Cl₆MgNiRb in C2, No. 5
functional: r2SCAN+U+rVV10 shifted to the HSE06 gap
refractive index at 589 nm (along b): 1.00
refractive index at 589 nm (at 38° from a): 1.15
refractive index at 589 nm (at 35° from c): 1.66

CaPuO2I in P21/m
functional: r2SCAN+U
sizes of spin moments (with spin-orbit coupling, Pu): 4.04 μB